First-principles data

PET-OMat-S (machine-learned potential) run on MnRuGa2 (space group P4/mmm) finished: isotropic shear modulus μ (Hill approximation) = 46.95 GPa, modulus of elasticity (Hill average) = 124.2 GPa, c11 = 162.4 GPa, c12 = 77.43 GPa, c13 = 102.1 GPa, c33 = 162.5 GPa
rev-vdW-DF2 run on YInN2 (space group R-3m) finished: directionally averaged hole effective mass (harmonic mean) = 0.431 m_0